In₂TeSe (space group R3m, no. 160) / r2SCAN+D4 / average electron effective mass 0.11 m₀
CuInSe2 (space group R3m), (11-20) surface, 4.1 Å film / DFT-PBEsol / calculated lowest direct band-gap energy E_dir 1.282 eV [measured: bulk CuInSe2 (chalcopyrite, I-42d): band gap 1.02 eV (approximate)]
WMoO₆ (space group Pmc2₁, no. 26), 2D sheet, 2 monolayers / DFT-PBE (remark: doubtful) / ionisation energy 8.62 eV
alpha-quartz SiO₂ (space group P3₂21, no. 154), (0001) surface plane, 7.3 Å thin film / WC / ionisation energy 8.56 eV [measured: SiO2 (amorphous): ionisation energy 9.4 eV]
LiCoPO₄ (space group I4̄, no. 82), (100) surface plane, 7.1 Å thin film / WC / ionisation energy 5.50 eV
HfTiIr₂Si₄ (space group Pm, no. 6), zinc substitutional on silicon (site 4 of 4), (001) biaxial strain ε_∥ = +2% (ordered-cell indexing), 25% Zn / DFT-PBEsol / unit-cell parameter a 4.782 angstrom / unit-cell parameter b 3.942 angstrom / c-axis length 6.286 angstrom / average nearest-neighbor distance at the 9-coordinate dopant site 2.621 angstrom / relative change in volume per atom 0.477 %
NbW (space group Cmmm, no. 65), (100) surface plane, 6.5 Å thin film / DFT-PBE / mean density of states in a window of roughly ±0.2 eV centred on E_F 1.837 states/eV per atom
Li₂TaNbO₆ (space group Fm3̄m, no. 225) / DFT-PBEsol / mean electronic dielectric constant ε_∞ 5.726 / directionally averaged long-wavelength refractive index 2.393 / signed birefringence (n_ε − n_ω) 0.000
MnP-type NiSi / DFT-PBEsol (remark: doubtful: it includes the strain energy of another functional's geometry) / heat of formation -0.59 eV atom⁻¹ [measured: formation enthalpy -20.6 kcal/mol (298 K)]
TiGe2O6 (space group C222) / DFT-PBE / highest Γ-point phonon frequency of the simulation cell 969.8 cm^-1
YLuCl6 (space group C2), sheet, 1 layer / vdW-DF-cx / ionisation energy 8.11 eV
BaFe₂OS₂ (space group Pmmn, no. 59), (100) surface plane, 3.8 Å thin film / DFT-PBEsol / mean nearest-neighbour distance 2.036 angstrom / slab thickness d between the centres of the outermost atoms 2.461 angstrom / shortest interatomic distance 1.814 angstrom
Hf₃Zr₂N₅ (space group C2/m, no. 12) / PW91 / mean density of states in a window of roughly ±0.4 eV centred on E_F 0.310 states/eV per atom
SrZrIn₆ (space group P4/mmm, no. 123) / DFT-PBE / elastic constant C33 75.93 GPa / elastic constant C44 27.49 GPa / Poisson's ratio (Voigt–Reuss–Hill average) 0.285
TiPtSe₄ (space group P3̄m1, no. 164), neutral vacant selenium site (next to 3 Pt), relative to the pure elements, supercell of 24 atoms / r2SCAN+rVV10 (remark: doubtful: it includes the strain energy of another functional's geometry) / E_f 1.92 eV
GeSb₂Te₄ (space group R3̄m, no. 166), (101̄1) surface plane, 11.0 Å thin film / DFT-PBEsol / work function 4.37 eV